Calculated properties

[HSE06 on r²SCAN geometries] a-InGaZnO (In:Ga:Zn = 1:4:1), O vacancy holding two H (charge +1; as two H on metals; the missing O was bonded to 3 Ga and 1 Zn; nearest metals Ga at 1.8 Å, Ga at 2.0 Å, Ga at 2.4 Å, Zn at 2.5 Å and Ga at 3.5 Å) (remark: not checked against measurements; a learned potential made the glass; the structure isn't a minimum in HSE06; this form is never the stable one in HSE06): standard deviation of the full EPR spectrum due to In, Ga and H hyperfine splittings = 19.9 mT, rms width of the whole ESR spectrum from In, Ga and H hyperfine coupling with the dominant nucleus omitted = 1.6 mT, effective fraction of the ~170-atom cell over which the spin is delocalised (participation ratio) = 0.025
[HSE06 on r²SCAN geometries] amorphous InGaZnO4, O vacancy (charge +1; the missing O was bonded to 3 In and 1 Zn; nearest metals In at 2.1 Å, In at 2.3 Å, In at 2.4 Å, Zn at 2.4 Å and Zn at 3.0 Å) (remark: not checked against measurements; a learned potential made the glass; it may ionize in a larger cell; this form is never the stable one in HSE06): standard deviation of the full EPR spectrum due to In, Ga and H hyperfine splittings = 357.1 mT, rms width of the whole ESR spectrum from In, Ga and H hyperfine coupling with the dominant nucleus omitted = 59.7 mT, effective fraction of the ~170-atom cell over which the spin is delocalised (participation ratio) = 0.052
[LAK on r²SCAN geometries] amorphous In-Ga-Zn oxide (In:Ga:Zn = 2:3:1), O vacancy (charge +1; the missing O was bonded to 1 In and 2 Ga; nearest metals Ga at 1.8 Å, In at 2.3 Å, Ga at 2.6 Å, Ga at 3.4 Å and Ga at 3.8 Å) (remark: not checked against measurements; a learned potential made the glass; this form is never the stable one in HSE06): standard deviation of the full EPR spectrum due to In, Ga and H hyperfine splittings = 106.4 mT, rms width of the whole ESR spectrum from In, Ga and H hyperfine coupling with the dominant nucleus omitted = 31.7 mT, effective fraction of the ~170-atom cell over which the spin is delocalised (participation ratio) = 0.032
[r²SCAN] amorphous In-Ga-Zn oxide (In:Ga:Zn = 1:1:4), O vacancy (charge +1; the missing O was bonded to 4 Zn; nearest metals Zn at 2.0 Å, Zn at 2.1 Å, Zn at 2.2 Å, Zn at 3.2 Å and Zn at 3.3 Å) (remark: not checked against measurements; a learned potential made the glass; this form is never the stable one in HSE06): standard deviation of the full EPR spectrum due to In, Ga and H hyperfine splittings = 13.2 mT, rms width of the whole ESR spectrum from In, Ga and H hyperfine coupling with the dominant nucleus omitted = 9.8 mT, effective fraction of the ~160-atom cell over which the spin is delocalised (participation ratio) = 0.075
[LAK on r²SCAN geometries] a-Ga₂O₃, O vacancy (charge +1; the missing O was bonded to 3 Ga; nearest metals Ga at 1.8 Å, Ga at 1.9 Å, Ga at 2.2 Å, Ga at 3.4 Å and Ga at 3.5 Å) (remark: not checked against measurements; a learned potential made the glass; this form is never the stable one in HSE06): standard deviation of the full EPR spectrum due to In, Ga and H hyperfine splittings = 102.9 mT, rms width of the whole ESR spectrum from In, Ga and H hyperfine coupling with the dominant nucleus omitted = 7.1 mT, effective fraction of the ~180-atom cell over which the spin is delocalised (participation ratio) = 0.029
[HSE06 on r²SCAN geometries] a-GaZnO (Ga:Zn = 5:1), O vacancy holding one H (charge 0; as H on metal; the missing O was bonded to 2 Ga and 1 Zn; nearest metals Ga at 1.6 Å, Ga at 1.8 Å, Zn at 2.2 Å, Ga at 2.9 Å and Ga at 3.1 Å) (remark: not checked against measurements; a learned potential made the glass; it may ionize in a larger cell; this form is never the stable one in HSE06): standard deviation of the full EPR spectrum due to In, Ga and H hyperfine splittings = 125.0 mT, rms width of the whole ESR spectrum from In, Ga and H hyperfine coupling with the dominant nucleus omitted = 9.9 mT, effective fraction of the ~170-atom cell over which the spin is delocalised (participation ratio) = 0.027
[LAK on r²SCAN geometries] a-InGaO (In:Ga = 1:2), O vacancy (charge +1; the missing O was bonded to 2 In and 2 Ga; nearest metals Ga at 1.8 Å, In at 2.1 Å, In at 2.2 Å, Ga at 2.5 Å and Ga at 3.8 Å) (remark: not checked against measurements; a learned potential made the glass; this form is never the stable one in HSE06): standard deviation of the full EPR spectrum due to In, Ga and H hyperfine splittings = 65.4 mT, rms width of the whole ESR spectrum from In, Ga and H hyperfine coupling with the dominant nucleus omitted = 23.4 mT, effective fraction of the ~180-atom cell over which the spin is delocalised (participation ratio) = 0.044
[HSE06 on r²SCAN geometries] amorphous In-Ga oxide (In:Ga = 1:5), O vacancy (charge +1; the missing O was bonded to 1 In and 2 Ga; nearest metals Ga at 2.1 Å, In at 2.1 Å, Ga at 2.6 Å, Ga at 2.9 Å and Ga at 3.4 Å) (remark: not checked against measurements; a learned potential made the glass; it may ionize in a larger cell; this form is never the stable one in HSE06): standard deviation of the full EPR spectrum due to In, Ga and H hyperfine splittings = 330.7 mT, rms width of the whole ESR spectrum from In, Ga and H hyperfine coupling with the dominant nucleus omitted = 30.6 mT, effective fraction of the ~180-atom cell over which the spin is delocalised (participation ratio) = 0.052
[LAK on r²SCAN geometries] a-GaZnO (Ga:Zn = 1:1), O vacancy holding one H (charge 0; as H on metal; the missing O was bonded to 2 Ga and 1 Zn; nearest metals Ga at 1.8 Å, Zn at 2.0 Å, Ga at 2.9 Å, Zn at 3.0 Å and Zn at 3.1 Å) (remark: not checked against measurements; a learned potential made the glass; this form is never the stable one in HSE06): standard deviation of the full EPR spectrum due to In, Ga and H hyperfine splittings = 95.4 mT, rms width of the whole ESR spectrum from In, Ga and H hyperfine coupling with the dominant nucleus omitted = 5.4 mT, effective fraction of the ~160-atom cell over which the spin is delocalised (participation ratio) = 0.040
[LAK on r²SCAN geometries] a-InGaZnO (In:Ga:Zn = 2:1:1), O vacancy (charge +1; the missing O was bonded to 3 In and 1 Zn; nearest metals In at 2.1 Å, Zn at 2.2 Å, In at 2.3 Å, In at 2.5 Å and Ga at 3.3 Å) (remark: not checked against measurements; a learned potential made the glass; it may ionize in a larger cell; this form is never the stable one in HSE06): standard deviation of the full EPR spectrum due to In, Ga and H hyperfine splittings = 202.8 mT, rms width of the whole ESR spectrum from In, Ga and H hyperfine coupling with the dominant nucleus omitted = 127.1 mT, effective fraction of the ~170-atom cell over which the spin is delocalised (participation ratio) = 0.109
[LAK on r²SCAN geometries] a-InGaZnO (In:Ga:Zn = 1:2:1), interstitial H (charge 0; as unbonded H; nearest metals Zn at 2.3 Å, Ga at 2.5 Å, Zn at 2.7 Å, Ga at 2.7 Å and In at 2.7 Å) (remark: not checked against measurements; a learned potential made the glass; this form is never the stable one in HSE06): standard deviation of the full EPR spectrum due to In, Ga and H hyperfine splittings = 27.9 mT, rms width of the whole ESR spectrum from In, Ga and H hyperfine coupling with the dominant nucleus omitted = 16.3 mT, effective fraction of the ~170-atom cell over which the spin is delocalised (participation ratio) = 0.020
[LAK on r²SCAN geometries] amorphous In-Zn oxide (In:Zn = 1:3), O vacancy holding two H (charge +1; as two H on metals; the missing O was bonded to 1 In and 3 Zn; nearest metals In at 1.9 Å, Zn at 2.1 Å, Zn at 2.2 Å, Zn at 2.4 Å and In at 3.3 Å) (remark: not checked against measurements; a learned potential made the glass; the structure isn't a minimum in HSE06; this form is never the stable one in HSE06): standard deviation of the full EPR spectrum due to In, Ga and H hyperfine splittings = 12.0 mT, rms width of the whole ESR spectrum from In, Ga and H hyperfine coupling with the dominant nucleus omitted = 3.2 mT, effective fraction of the ~150-atom cell over which the spin is delocalised (participation ratio) = 0.048
[r²SCAN] a-InGaZnO (In:Ga:Zn = 1:1:2), O vacancy holding one H (charge 0; as H on metal; the missing O was bonded to 3 In and 1 Zn; nearest metals Zn at 1.9 Å, In at 2.2 Å, In at 2.8 Å, In at 3.4 Å and Zn at 3.8 Å) (remark: not checked against measurements; a learned potential made the glass; this form is never the stable one in HSE06): standard deviation of the full EPR spectrum due to In, Ga and H hyperfine splittings = 391.5 mT, rms width of the whole ESR spectrum from In, Ga and H hyperfine coupling with the dominant nucleus omitted = 27.1 mT, effective fraction of the ~160-atom cell over which the spin is delocalised (participation ratio) = 0.044
[LAK on r²SCAN geometries] amorphous In-Ga oxide (In:Ga = 3:1), O vacancy holding one H (charge 0; as H on metal; the missing O was bonded to 2 In and 2 Ga; nearest metals Ga at 2.0 Å, In at 2.3 Å, Ga at 2.4 Å, In at 2.4 Å and Ga at 3.4 Å) (remark: not checked against measurements; a learned potential made the glass; it may ionize in a larger cell; this form is never the stable one in HSE06): standard deviation of the full EPR spectrum due to In, Ga and H hyperfine splittings = 418.5 mT, rms width of the whole ESR spectrum from In, Ga and H hyperfine coupling with the dominant nucleus omitted = 128.0 mT, effective fraction of the ~180-atom cell over which the spin is delocalised (participation ratio) = 0.036
[r²SCAN] a-GaZnO (Ga:Zn = 1:2), interstitial H (charge 0; as H on metal; nearest metals Zn at 1.9 Å, Zn at 1.9 Å, Zn at 2.8 Å, Ga at 2.9 Å and Ga at 3.4 Å) (remark: not checked against measurements; a learned potential made the glass; the structure isn't a minimum in HSE06; this form is never the stable one in HSE06): standard deviation of the full EPR spectrum due to In, Ga and H hyperfine splittings = 16.3 mT, rms width of the whole ESR spectrum from In, Ga and H hyperfine coupling with the dominant nucleus omitted = 0.8 mT, effective fraction of the ~160-atom cell over which the spin is delocalised (participation ratio) = 0.038
[r²SCAN] a-InZnO (In:Zn = 1:5), interstitial H (charge 0; as H on metal; nearest metals Zn at 1.7 Å, Zn at 2.2 Å, Zn at 2.6 Å, In at 2.6 Å and Zn at 2.6 Å) (remark: not checked against measurements; a learned potential made the glass; this form is never the stable one in HSE06): standard deviation of the full EPR spectrum due to In, Ga and H hyperfine splittings = 18.8 mT, rms width of the whole ESR spectrum from In, Ga and H hyperfine coupling with the dominant nucleus omitted = 9.6 mT, effective fraction of the ~150-atom cell over which the spin is delocalised (participation ratio) = 0.046